r2SCAN+rVV10 gives Ba2MgAg3Bi4 (P-4m2) a mean interband ε2 from 800 to 2500 nm of 9.5.
r2SCAN+rVV10 gives TmTe2 (No. 129) a mean interband ε2 from 800 to 2500 nm of 1.9.